{"compound": "trigonal Ag1 O6 Sb1 Te1", "space_group": "#149", "method": "HSE06", "calculated min. direct gap [eV]": 2.50}
{"compound": "triclinic As1 K1 S1 Se1", "space_group": "#1", "method": "HSE06", "calculated min. direct gap [eV]": 1.99}
{"compound": "triclinic CdS2O7 (cadmium disulfate)", "space_group": "#1", "method": "r2SCANh", "calculated min. direct gap [eV]": 6.27, "density [g/cm³]": 3.40, "formation energy with respect to competing phases [meV/atom]": 23}
{"compound": "orthorhombic Li1 Sb1 Sr1", "space_group": "#62", "method": "HSE06", "calculated min. direct gap [eV]": 1.20}